According to r2SCAN+D3(BJ), WTa2Te6 (C2/m, no. 12) has a lattice parameter a of 14.91 Å, a length of lattice vector b of 3.657 Å, a c of 9.469 Å, a ρ_calc of 9.179 g/cc, a mean distance to the closest neighbouring atom of 2.719 Å and a lattice parameter β (conventional cell) of 113.2 degrees.